* CsSnSb in P63mc, (11-20) slab, 6.7 Å thick film: DFT (PBEsol) surface energy 0.26 J/m2
* Ni3Fe in P63/mmc, (0001) slab, 6.0 Å thick film: hybrid DFT (HSE06) (remark: doubtful: the run may have ended in a false, metastable or unconverged electronic or spin state) magnetic moment 1.37 μB/atom
* Li2ZrO3 in Cmmm, (0 1 0) slab, 9.5 Å thick film: DFT (r2SCAN) ionization potential 6.23 eV
* BaMoSbO6 in P312, neutral Ba self-interstitial, relative to the pure elements, supercell of 27 atoms: SCAN (remark: doubtful: it includes the strain energy of another functional's geometry) formation energy 1.71 eV
* Ba4PtP, (001)-cut slab, ~10 Å thick, indexed on the ordered crystal's axes, outermost Pt replaced by Rh: DFT (PBEsol) density of states within about 0.2 eV of the Fermi level 0.794 states/eV per atom, spin polarisation near the Fermi level 10.71 %, largest spin moment on one atom 0.033 μB
* Nb2WSi6 in C222: DFT (PBEsol) formation energy -0.57 eV/atom
* CaPt4Al6 in P-6m2, neutral Al-on-Pt antisite (10-fold site), 66-atom cell: DFT (r2SCAN) mean outward shift of the defect site's first shell of neighbours 0.062 Å, largest shift of a host atom 0.164 Å
* Al7P2As5 in I-4m2: hybrid DFT (HSE06) computed widest gap near the Fermi level 2.082 eV, computed gap between filled and empty levels 2.082 eV
* TiSi2C3 in P3m1, (11-20) slab, 6.3 Å thick film: PET-MAD-S 1.6+D3(BJ) (machine-learned potential) surface energy 2.62 J/m2
* Hf2Zr2N3 in P-1, substitutional S impurity at the N site (next to 2 Hf and 4 Zr), 1 in every 12 substituted: r2SCAN+D3(BJ)-ATM density of states within about 0.4 eV of the Fermi level 0.374 states/eV per atom
* Sc5Co4Cu in P4/mmm: DFT (PBEsol) formation energy -0.35 eV/atom
* ordered ScTe0.5S0.5 in R3m: DFT (PBEsol) (remark: doubtful: the average over energy may be far from the value at the Fermi level itself, and can even change the other way) density of states within about 0.4 eV of the Fermi level 0.361 states/eV per atom
* Ti2TaAl3 in Cmmm, (0 1 0) slab, 17.8 Å thick film: DFT-LDA computed band gap 0.00 eV
* Al3P2As in P21, substitutional Sn impurity at the P site (site 2 of 2), 1 in every 16 substituted: r2SCAN+D3(BJ)-ATM (remark: doubtful) substitution energy 3.21 eV
* ScTi2PtN in I4/mcm, (1 0 0) slab, 11.4 Å thick film: r2SCAN+SOC computed band gap 0.00 eV
* epsilon-TiO: DFT (PBEsol) (remark: doubtful: the average over energy may be far from the value at the Fermi level itself, and can even change the other way) density of states within about 0.4 eV of the Fermi level 0.248 states/eV per atom
* Ca4PtAu in P4/mmm: r2SCAN+D3(BJ) density of states within about 0.2 eV of the Fermi level 0.423 states/eV per atom
* Sc2ZrO in Cmmm, (100) surface, 7.2 Å film: MVS density of states within about 0.2 eV of the Fermi level 0.846 states/eV per atom
* U2TlSe6 in Immm, (1 0 0) slab, 5.9 Å thick film: DFT (PBEsol) surface energy 0.89 J/m2
* Rb2K2BeAs2 in R-3m: DFT (r2SCAN) electron effective mass 0.29 m_e
* HfSnSe2Te2 in C2/m, (1 0 0) slab, 12.4 Å thick film: DFT (PBEsol) mean distance to the nearest neighbour 2.772 Å, distance between the film's outermost nuclei 10.00 Å, shortest distance between two atoms 2.652 Å
* Ti4VIr3 in I4/mmm, (1 0 0) slab, 8.7 Å thick film: DFT (r2SCAN) magnetic moment 0.33 μB/atom
* HfNi2As2 in P-3m1, (11-20) slab, 7.9 Å thick film: DFT-LDA density of states within about 0.2 eV of the Fermi level 0.661 states/eV per atom
* RuRhCoAl in P3m1, (11-20) slab, 4.1 Å thick film: DFT-LDA (remark: doubtful: it includes the strain energy of another functional's geometry) surface energy 2.72 J/m2
* LaY3Po4 in Pm-3m, substitutional Se impurity at the Po site (next to 2 La and 4 Y), 1 in every 16 substituted: DFT (r2SCAN) lattice constant a 6.402 Å, mean distance from the doped site to its 6 nearest neighbours 2.844 Å, change in volume per atom -1.082 %
* YCoSb2 in P4/nmm: DFT (PBEsol) elastic constant C13 50.61 GPa, elastic constant C33 125.9 GPa, elastic constant C44 43.05 GPa, largest spin moment on one atom 0.801 μB, Poisson's ratio (Hill average) 0.274, longitudinal speed of sound in a polycrystal 4.331 km/s
* ordered Hf0.25Zr0.75RuCo4 in P-43m: DFT (r2SCAN) formation energy -0.19 eV/atom
* InSnBr3 in R3c: hybrid DFT (HSE06) computed band gap 2.10 eV
* ordered Cd0.5Zn0.5S0.75Se0.25 in R3m: Stillinger-Weber (force field) shear modulus (Hill average) 39.46 GPa, Young's modulus (Hill average) 99.84 GPa, elastic constant C11 125.1 GPa, elastic constant C12 44.16 GPa, elastic constant C13 41.23 GPa, elastic constant C33 133.9 GPa
* NbMoS2Se2 in P-6m2: DFT-LDA density of states within about 0.4 eV of the Fermi level 0.472 states/eV per atom
* KTlI2 in C2/m: hybrid DFT (HSE06) electron effective mass 0.41 m_e
* YSc8 in I4/mmm, (1 1 0) slab, 13.8 Å thick film: DFT (PBEsol) work function 2.89 eV